We ran PBE+D3(BJ) on SeS3 in P3121 and found that its energy of mixing from Se and S in the P3121 structure is 29.23 meV/atom.

We ran PBE+D3(BJ) on Se2S in C2, no. 5 and found that its energy of mixing from Se and S in the P3121 structure is 22.28 meV/atom.

We ran optB88-vdW on SeS5 in C2, no. 5 and found that its energy of mixing from Se and S in the P3121 structure is 13.24 meV/atom.

When SeS in P2 is calculated with PET-OMat-S (machine-learned potential) (remark: doubtful: it includes the strain energy of another functional's geometry), the energy of mixing from Se and S in the P3121 structure is 38.01 meV/atom.